Calculated properties

1. TiSnS4 [C2/m]: DFT-LDA calculated VBM–CBM gap 0.00 eV
2. Mn$_3$SnN (manganese tin nitride) [#166], +2.4% (0001) biaxial strain, out-of-plane dimension fixed: optB88-vdW net spin moment 0.00 μB/atom [measured: unstrained Mn3SnN (perovskite, Pm-3m): saturation moment per atom = 0.396 μB (ferromagnetic, per Mn atom)]
3. CsNaH2O2 [Pm]: MACE-MPA-0 (machine-learned potential) (remark: doubtful: it relaxed to a cell whose proportions differ from the given one's by over 8%) ΔH$_f$ -1.39 eV atom⁻¹
4. K2PtSeS [Pmmm], -1.6% biaxial strain in the (001) plane: DFT-LDA atomic volume 23.4 Å3/atom